First-principles data

PBEsol run on intermetallic Sc2IrNiPt2 [C2/m] finished: enthalpy of formation = -0.8 eV/atom
PBEsol run on Pt2NiTe6 [P-31m] (remark: doubtful: two programs disagree under PBEsol) finished: enthalpy of formation = -0.3 eV/atom
HSE06 run on Pb3S2Se [Immm] finished: enthalpy of formation = -0.6 eV/atom
rMS-RPBEl run on Li2BaMg2Si2 (lithium barium magnesium silicide) [R-3m] (remark: doubtful: it includes the strain energy of another functional's geometry) finished: enthalpy of formation = -0.3 eV/atom
PBEsol run on Zr3TeSe2 [R32] finished: enthalpy of formation = -1.3 eV/atom
HSE06 run on MgPb2S3 (magnesium lead sulfide) [P-3m1] finished: enthalpy of formation = -0.8 eV/atom
LDA run on Li2YLuF8 [I-4] (remark: doubtful: it includes the strain energy of another functional's geometry) finished: enthalpy of formation = -4.0 eV/atom
PBEsol run on NiCu2 [P-3m1] finished: enthalpy of formation = 0.0 eV/atom
rVV10 run on NbSnTeS2Se [Cm] finished: enthalpy of formation = -0.5 eV/atom
PBEsol run on intermetallic SrPdIn [P-62m] finished: enthalpy of formation = -0.6 eV/atom
vdW-DF2 run on intermetallic Hf2Nb2Zn [I4/mmm] (remark: doubtful: it includes the strain energy of another functional's geometry) finished: enthalpy of formation = -0.1 eV/atom
LAK run on Ba4SiGeO8 [Pm] (remark: doubtful: it includes the strain energy of another functional's geometry) finished: enthalpy of formation = -3.0 eV/atom
HSE06 run on monoclinic WO3 [P21/c] (remark: doubtful) finished: enthalpy of formation = -2.1 eV/atom [measured: formation enthalpy = -201.45 kcal/mol (298 K, yellow form)]
LDA run on K3RbCl8F4 [I4/mmm] (remark: doubtful: it includes the strain energy of another functional's geometry) finished: enthalpy of formation = -1.7 eV/atom
MACE-MPA-0 (machine-learned potential) run on Fe5Al8 [I-43m] finished: enthalpy of formation = -0.3 eV/atom
PBEsol run on ordered Ba0.5Sr0.5Te [P4/mmm] finished: enthalpy of formation = -1.7 eV/atom
r2SCAN run on CaAlGeO4F [C2/c] finished: enthalpy of formation = -3.0 eV/atom
PBEsol run on Sc6Te3S2 [C2] finished: enthalpy of formation = -1.3 eV/atom
PET-OMat-S (machine-learned potential) run on intermetallic Ti3MoIr [Cmcm] finished: enthalpy of formation = -0.5 eV/atom
PET-MAD-S 1.6 (machine-learned potential) run on intermetallic Ti4Ru [R-3m] finished: enthalpy of formation = -0.4 eV/atom
HSE06 run on La2Al4SnSi3 [Amm2] finished: enthalpy of formation = -0.4 eV/atom
HSE06 run on intermetallic TaSn2 [P6422] (remark: doubtful: it includes the strain energy of another functional's geometry) finished: enthalpy of formation = 0.1 eV/atom
r2SCAN+D3(BJ) run on Rb2ThAg2Se4 [C2/m] (remark: doubtful: it includes the strain energy of another functional's geometry) finished: enthalpy of formation = -1.3 eV/atom
PBEsol run on RbCuTe3 (rubidium copper telluride) [C2/c] finished: enthalpy of formation = -0.3 eV/atom
MACE-MPA-0 (machine-learned potential) run on intermetallic ScW [P4/nmm] finished: enthalpy of formation = 0.1 eV/atom
SevenNet-l3i5 (machine-learned potential) run on GaAl2BP4 [P3m1] finished: enthalpy of formation = -0.3 eV/atom
MACE-MPA-0 (machine-learned potential) run on Ti4Ni2P3 (titanium nickel phosphide) [Amm2] finished: enthalpy of formation = -1.1 eV/atom
r2SCAN+rVV10 run on Sn7GeTe8 [Cm] (remark: doubtful: it includes the strain energy of another functional's geometry) finished: enthalpy of formation = -0.2 eV/atom
r2SCAN+rVV10 run on CaCu3Si2Ge2O12 [C2/m] finished: enthalpy of formation = -2.0 eV/atom
PBEsol run on intermetallic LaY3Zn3Ga [R3m] finished: enthalpy of formation = -0.4 eV/atom
PBEsol run on Ag2AlGaS4 (silver aluminum gallium sulfide) [I-4] finished: enthalpy of formation = -0.6 eV/atom
optB88-vdW run on intermetallic Sr8Ag [I4/mmm] (remark: doubtful: it includes the strain energy of another functional's geometry) finished: enthalpy of formation = 0.0 eV/atom